Calculated properties

1. GdIrSi (P213): DFT-r2SCAN bulk modulus 134 GPa